Calculated properties

r2SCAN with spin–orbit coupling predicts that free holes in Al<sub>2</sub>BaSi<sub>3</sub>O<sub>4</sub>N<sub>4</sub> in Cmc2<sub>1</sub>, orthorhombic has a Seebeck coefficient at 300 K (doping 1e+18 per cm³) of 680 μV/K, a Seebeck coefficient at 300 K (doping 1e+19 per cm³) of 482 μV/K, a Seebeck coefficient at 300 K (doping 1e+20 per cm³) of 284 μV/K and a Seebeck coefficient at 300 K (doping 1e+21 per cm³) of 98 μV/K.
r2SCAN with spin–orbit coupling predicts that electrons in SnH5C2PO3 in Cc has a Seebeck coefficient at 600 K (doping 1e+18 per cm³) of -632 μV/K, a Seebeck coefficient at 600 K (doping 1e+19 per cm³) of -434 μV/K, a Seebeck coefficient at 600 K (doping 1e+20 per cm³) of -236 μV/K and a Seebeck coefficient at 600 K (doping 1e+21 per cm³) of -57 μV/K.